Zr5MnSb3 (P-62m) by r2SCAN meta-GGA -> largest spin moment within a sphere 3.39 μB, best other order less best altermagnet -76 meV per magnetic atom
PbAs2O4 (P21/c) by r2SCAN meta-GGA -> mean electron effective mass 0.94 electron masses
Rb2La2TiS6 (C2/m) by r2SCAN+rVV10 shifted to the HSE06 gap -> computed onset above band gap 0.17 eV, onset of direct absorption at 10 per μm 2.82 eV, direct absorption at 589 nm 0.00 per μm, efficiency of an ideal solar cell 0.5 μm thick by direct absorption 8.3 %
HfVCAs (P-3m1) by r2SCAN meta-GGA -> resistivity times mean free path along worst axis 23.7 ×10⁻¹⁶ Ω m²
RhPd5 (P4/mmm) by r2SCAN meta-GGA -> magnetisation 0.45 T, spin polarisation at Fermi level -60 %
Ca2Cu5Au12 (R-3m) by r2SCAN meta-GGA -> states at the Fermi level per eV per atom of its element (Ca 3d) 0.23, states at the Fermi level per eV per atom of its element (Cu 3d) 0.095, states at the Fermi level per eV per atom of its element (Au 5d) 0.081
ordered Mg1.5Zn1.5Ag (Pmmm) by r2SCAN meta-GGA -> nearest neighbours (Zn–Zn) 2.72 Å, nearest neighbours (Mg–Zn) 2.74 Å, nearest neighbours (Mg–Ag) 2.76 Å
C4H8Br2CdN8 (P21/c) by HSE06 hybrid DFT -> computed least direct gap 4.74 eV, computed band gap with spin-orbit coupling 4.71 eV
TaVCrRu (P4mm), Ru-99 Moessbauer spectrometry by r2SCAN meta-GGA -> isomer shift against Ru metal (Ru) 0.06 mm/s, quadrupole coupling (Ru) -0.12 mm/s, field gradient Vzz (Ru) -1.59 ×10²¹ V/m², field gradient's asymmetry (Ru) 0.00
CdTe (I4/m) by r2SCAN + spin-orbit coupling -> valence spin splitting 0.00 meV, valence spin splitting coefficient α 0.00 eV Å, conduction spin splitting 0.00 meV, conduction spin splitting coefficient α 0.00 eV Å
Ta4BAs (P4/mcc) by r2SCAN meta-GGA -> electrons per atom (filled shells, Ta 5d) 4.0, band centre from the Fermi level (filled shells, Ta 5d) -2.87 eV, electrons per atom (filled shells, B 2p) 2.6, band centre from the Fermi level (filled shells, B 2p) -4.00 eV, electrons per atom (filled shells, As 4s) 1.4, band centre from the Fermi level (filled shells, As 4s) -13.23 eV
C4H12N6O4S2 (C2/c) by r2SCAN+rVV10 -> mean Bader charge (C) 0.79 e, mean Bader charge (H) 0.59 e, mean Bader charge (O) -1.27 e, mean Bader charge (N) -0.95 e, mean Bader charge (S) 0.28 e
UNTe (P4/nmm) by r2SCAN meta-GGA -> states at the Fermi level 0.55 per eV per atom
Au4AtCl3 (Cmm2) by r2SCAN+rVV10 -> energy above hull 50 meV/atom, density 8.64 g/cm³, formation energy with spin-orbit coupling -0.157 eV/atom
CoNi3 (I4/mmm) by r2SCAN meta-GGA -> electrons per atom (filled shells, Co 3d) 7.7, band centre from the Fermi level (filled shells, Co 3d) -2.91 eV, electrons per atom (filled shells, Ni 3d) 8.8, band centre from the Fermi level (filled shells, Ni 3d) -2.50 eV
BaLu2Si3O10 (P21/m) by r2SCAN meta-GGA -> electrons per atom (filled shells, Si 3p) 0.9, band centre from the valence band top (filled shells, Si 3p) -4.12 eV, electrons per atom (filled shells, O 2p) 5.1, band centre from the valence band top (filled shells, O 2p) -2.41 eV